{"compound": "half-monolayer O on Mo(110), (2×1) structure with O in threefold-coordinated hollow sites", "system": "one impact of a neutral 25 eV Ar atom, 0° incidence, targeted 0.1 Å from the center of the widest gap between the uppermost atoms, passing 1.57 Å from Mo at −0.1 Å and 1.60 Å from Mo at −0.1 Å relative to the top, 0 K slab", "method": "r2SCAN molecular dynamics", "remark": "one trajectory, not a mean", "kinetic energy of the atoms that stay (at the run's end, after 371 fs) [eV]": 6.25, "gain in potential energy (at the run's end, after 371 fs) [eV]": 9.36, "energy carried off by the damping that stands for the surrounding solid (at the run's end, after 371 fs) [eV]": 6.68}
{"compound": "clean TiN(100)", "system": "one impact of a neutral 50 eV Ar atom, incident at 55° from the normal, on a line that passes 1.00 Å from N at the top and 0.68 Å from Ti 0.2 Å below the top, slab at 0 K", "method": "r2SCAN molecular dynamics", "remark": "one trajectory, not a mean", "kinetic energy of the atoms that stay (at the run's end, after 347 fs) [eV]": 6.15, "gain in potential energy (at the run's end, after 347 fs) [eV]": 6.08, "energy carried off by the damping that stands for the surrounding solid (at the run's end, after 347 fs) [eV]": 12.20}
{"compound": "fluorinated monoclinic HfO2(-111), with 18.3 F per nm², after adding 3.1 HF per nm²", "system": "one impact of a neutral 25 eV Ar atom, perpendicular incidence, path 1.60 Å from one F lying 2.5 Å below the top and 0.76 Å from a second F lying 3.6 Å below the top, slab temperature 0 K", "method": "r2SCAN molecular dynamics", "remark": "the total energy wasn't well conserved; one trajectory, not a mean", "kinetic energy of the atoms that stay (at the run's end, after 426 fs) [eV]": 6.31, "gain in potential energy (at the run's end, after 426 fs) [eV]": 6.08, "energy carried off by the damping that stands for the surrounding solid (at the run's end, after 426 fs) [eV]": 11.67}
{"compound": "reconstructed F-terminated amorphous Al2O3", "system": "one impact of a neutral 50 eV Ar atom, normal incidence, impact line 0.41 Å from an Al atom 1.6 Å below the top and 1.94 Å from an O atom 0.8 Å below the top, slab at 0 K", "method": "r2SCAN molecular dynamics", "remark": "one trajectory, not a mean; a learned potential made the glass", "kinetic energy of the atoms that stay (at the run's end, after 530 fs) [eV]": 7.19, "gain in potential energy (at the run's end, after 530 fs) [eV]": 7.12, "energy carried off by the damping that stands for the surrounding solid (at the run's end, after 530 fs) [eV]": 33.48}